DFT results

[MACE-MPA-0 (machine-learned potential)] ScBi2AlO6 (No. 146): E_f = -2.2 eV/atom